Calculated properties

Q: What does HSE06+D3 give for monoclinic C₄H₆N₆Se₃ (C2/c)?
A: The average Se-site bond length (first coordination sphere) is 1.831 Å.

Q: What does rVV10 give for monoclinic C₂H₉N₄Se₄P (Cc)?
A: The average Se-site bond length (first coordination sphere) is 2.016 Å.

Task: estimate the r²SCAN result for monoclinic NiCr₅Se₈ (P2/m).
Answer: average Se-site bond length (first coordination sphere) 2.567 Å

Q: What does r²SCAN+D3(BJ) give for monoclinic Mo₂ZrSe₈ (C2/m)?
A: The average Se-site bond length (first coordination sphere) is 2.440 Å.

Task: estimate the r²SCAN+D3(BJ) result for C7H5BrSe2 (P21).
Answer: average Se-site bond length (first coordination sphere) 1.728 Å

Q: What does r²SCAN+D3(BJ) give for monoclinic VNb₃Se₁₀ (Pm)?
A: The average Se-site bond length (first coordination sphere) is 2.501 Å.

Q: What does HSE give for monoclinic Sn₂SrRb₂Se₄ (C2/m)?
A: The average Se-site bond length (first coordination sphere) is 2.941 Å.

Q: What does r²SCAN give for monoclinic AgLa₄Se₇ (C2/m)?
A: The average Se-site bond length (first coordination sphere) is 2.935 Å.

Q: What does r²SCAN give for monoclinic Al₄BaSe₇ (C2/c)?
A: The average Se-site bond length (first coordination sphere) is 2.392 Å.

Q: What does HSE06+D3 give for monoclinic C₁₆H₁₂Se₂ (P2₁/c)?
A: The average Se-site bond length (first coordination sphere) is 1.856 Å.